Simulation summary

Formula & Symmetry & Theory & Formation energy [eV/atom] \\
\hline
Hf$_{3}$O$_{5}$(O$_{2}$) & #14 & r2SCAN+rVV10 & -3.40 \\